Calculated properties

When monoclinic CaCoS₂O₈ [C2/m] is calculated with PBEsol+DMFT, the largest paramagnetic-state d-shell local moment at long times is 2.887 Bohr magnetons and the maximum equal-time d-shell moment is 2.907 Bohr magnetons.
We ran PBEsol on SrInSnH [P3m1] and found that its m_e* is 0.18 mₑ.
When tetragonal intermetallic MgYPt₂ [P4/mmm] is calculated with PBEsol, the E_f is -0.97 eV/atom.
We ran HSE06 on monoclinic MgHgZnCdTe₄ [Cm] ((010)-plane biaxial strain: -2%) (remark: without LO-TO splitting) and found that its highest phonon wavenumber at q = 0 (without LO–TO splitting) is 258 cm⁻¹.
We ran PET-OMAD-S (machine-learned potential) on tetragonal YInP₂O₈ [I4̄m2] and found that its bulk modulus B_0 is 141 GPa.
We ran PBEsol on tetragonal intermetallic Ti₃MnFe₂ [P4/mmm] (at 2 GPa) and found that its magnetization M is 0.06 μB/atom.
When orthorhombic magnesium germanium nitride is calculated with PBEsol, the lowest zone-center optical phonon frequency (negative if imaginary) is 159.4 cm⁻¹, the average ε_∞ is 5.056 and the orientationally averaged refractive index in the long-wavelength limit is 2.248.
We ran r2SCAN on orthorhombic LiGaSSe [I2₁2₁2₁] and found that its D_calc is 3.612 g/cm³, its mean nearest-neighbour distance is 2.360 Å, its unit-cell edge length a is 5.657 Å, its b-axis length is 5.787 Å, its c is 10.54 Å and its Li-site bond length averaged over the 4 nearest neighbours is 2.489 Å.
When tetragonal yttrium ruthenium silicide Y₂RuSi [P4/mmm] is calculated with revTPSS, the V/N is 20.2 Å³ per atom.
When cubic intermetallic TiPdPb [F4̄3m] is calculated with PBEsol (remark: without LO-TO splitting), the highest phonon wavenumber at q = 0 (without LO–TO splitting) is 203 cm⁻¹.
When wurtzite magnesium telluride ((0001)-plane biaxial strain: -1.5%) is calculated with rSCAN, the calculated minimum direct band gap is 3.104 eV. Measurements on unstrained MgTe (β, wurtzite, P63mc) find a band gap of 3.49 eV (direct).
We ran PBEsol on orthorhombic hafnium aluminum silicide HfAl₂Si [Cmcm] and found that its E_f is -0.37 eV/atom.
When tetragonal BaHgAsH [P4/nmm] is calculated with PBEsol, the bulk modulus B_0 is 41 GPa.
We ran LDA on hexagonal intermetallic TaRu₂ [P6̄m2] and found that its V/N is 14.5 Å³ per atom.
We ran LDA on monoclinic Cd₃Sc₃P₃SeS₂ [Cm] and found that its E_f is -0.83 eV/atom.
We ran r2SCAN on Y2HfIn2 [Immm] and found that its resistivity ρ at 300 K is 72.7 μΩ cm.
When Ni3Sn4 [C2/m] (at 20 GPa) is calculated with HSE06, the calculated band-gap energy is 0.00 eV. In experiments on Ni3Sn4 (C2/m) at ambient pressure, the band gap is 0 eV (metallic, no gap).
We ran GAM on orthorhombic HfSn₂GeO₈ [Cmm2] and found that its m_e* is 0.29 mₑ.
When cubic intermetallic WMnFeAl [F4̄3m] ((001)-plane biaxial strain: +2%) is calculated with SevenNet-0 (machine-learned potential) (remark: without LO-TO splitting), the highest phonon wavenumber at q = 0 (without LO–TO splitting) is 341 cm⁻¹.
When tetragonal intermetallic MgCdSc₈Zr₂ [I4/mmm] is calculated with LDA, the density of electronic states g(E) within roughly 0.4 eV on either side of the Fermi level is 1.470 states/eV per atom.
When trigonal copper thorium bromide Cu₂ThBr₆ [P3̄1m] is calculated with rVV10, the lowest zone-center optical phonon frequency (negative if imaginary) is -34.14 cm⁻¹.
We ran r2SCAN on tetragonal yttrium silver selenide YAgSe₂ [P4̄2₁m] and found that its E_f is -1.44 eV/atom.
When orthorhombic AlInGaAsP₂ [C222₁] is calculated with r2SCAN, the hole effective mass (harmonic mean over directions) is 0.262 mₑ, the highest phonon frequency at q = 0 for the cell used in the calculation is 425.6 cm⁻¹ and the mixing energy relative to In₂GaAsP₂ and Al₂GaAsP₂ in the I4̄m2 structure is -0.187 meV atom⁻¹.
We ran HSE06 on trigonal strontium lutetium zinc silicide SrLuZn₂Si₂ [P3̄m1] (with the lattice vectors of SrLaZn₂Si₂) and found that its calculated band-gap energy is 0.00 eV.
When Cd2OTe [Pnma] is calculated with r2SCAN, the V/N is 22.7 Å³ per atom.
We ran PBEsol on beta-BaHfP₂O₈ ((0001)-plane biaxial strain: +0.75%) and found that its ΔE vs. the undeformed cell is 1.162 meV atom⁻¹ and its direction-averaged in-plane stress σ_ip (positive for tension) is 1.657 GPa.
We ran EAM (force field) on trigonal intermetallic MgPd₃Pt₂ [P3̄m1] and found that its single-crystal elastic constant C11 is 228.2 GPa, its single-crystal elastic constant C12 is 131.3 GPa, its single-crystal elastic constant C13 is 104.5 GPa, its single-crystal elastic constant C33 is 231.8 GPa and its single-crystal elastic constant C44 is 21.29 GPa.
When hexagonal potassium niobium sulfide KNbS₂ [P6̄m2] is calculated with RPA@r²SCAN, the E_f is -1.43 eV/atom.
We ran HISS on La3SbAs2 [Immm] and found that its V/N is 31.4 Å³ per atom.
We ran r2SCAN on trigonal V₃TiC₂Ge₂ [P3m1] and found that its phonon-limited in-plane resistivity ρ_ab at 300 K is 31.00 μΩ cm, its ρ_c (phonon-limited, 300 K) is 58.77 μΩ cm, its electron-phonon coupling constant λ is 0.436 and its electronic MFP λ_e (T = 300 K) is 4.288 nm.
When Al3PAsSb [Cm] is calculated with PBEsol (remark: doubtful), the hole effective mass (harmonic mean over directions) is 0.401 mₑ.
We ran SCAN0 on trigonal BAl₂As₃ [P3m1] and found that its calculated band-gap energy is 1.96 eV.